Computed values

## Cd4S3Se (Cm), (010) surface, 4.2 Å film
DFT-LDA results
ionization energy: 6.32 eV

## (100)-oriented orthorhombic ordered Cd0.5Hg0.5S surface (Pca21), 10.8 Å slab
r2SCAN meta-GGA results
ionization energy: 6.02 eV

## wurtzite AlAs (P63mc), (10-10) surface, 10.4 Å film
SCAN results
ionization energy: 5.60 eV
measured: AlAs (F-43m): ionisation energy = 6 eV

## (010)-oriented orthorhombic CaZnF4 surface (Cmmm), 7.1 Å slab
DFT (PBEsol) results
ionization energy: 8.09 eV